DFT results

rev-vdW-DF2 predicts that CH3CH2OH(ads) on CH2CHCHCH2-precovered Ru(0001) with a CH2CHCHCH2 areal density of 2.0 × 10^14 cm⁻² (1.02 nm² surface supercell) has a longest C-H bond length within the adsorbate of 1.11 Å, a C-C bond length within the adsorbate of 1.51 Å, a C-O bond length within the adsorbate of 1.45 Å and a O-H bond length within the adsorbate of 0.99 Å.
rev-vdW-DF2 gives Ti(CH2)(CH3) on the mixed silicon/titanium-terminated Ti5Si3 (0001) surface (remark: the program warned about an electronic state; some starts fell apart, so it may be short-lived) a longest C-H bond length within the adsorbate of 1.15 Å.